DFT results

## Cd3Mg2STe4 in R3m
DFT (PBEsol) results
c$_{13}$: 29.06 GPa
c$_{33}$: 68.01 GPa
c$_{44}$: 11.45 GPa
Poisson's ratio ν$_H$ in the Hill approximation: 0.355
longitudinal sound velocity v$_l$ (polycrystalline): 3.487 km s⁻¹
polycrystalline transverse sound velocity: 1.654 km s⁻¹

## GaPd$_2$Si in P4/mmm, No. 123
DFT (PBEsol) results
c$_{13}$: 145.8 GPa
c$_{33}$: 181.2 GPa
c$_{44}$: 41.76 GPa
isotropically averaged Drude plasma energy: 6.626 eV
ħω_p,ab: 6.870 eV
ħω_p,c: 6.109 eV

## SrAlSn in P-6m2
HSE06 hybrid DFT results
c$_{13}$: 15.03 GPa
c$_{33}$: 55.60 GPa
c$_{44}$: 28.41 GPa
Poisson's ratio ν$_H$ in the Hill approximation: 0.217
longitudinal sound velocity v$_l$ (polycrystalline): 4.307 km s⁻¹
polycrystalline transverse sound velocity: 2.589 km s⁻¹

## AgPbO$_2$ in P4/mmm, No. 123
HSE06 hybrid DFT results
c$_{13}$: 46.82 GPa
c$_{33}$: 128.3 GPa
c$_{44}$: 20.10 GPa
Poisson's ratio ν$_H$ in the Hill approximation: 0.328
longitudinal sound velocity v$_l$ (polycrystalline): 4.143 km s⁻¹
polycrystalline transverse sound velocity: 2.095 km s⁻¹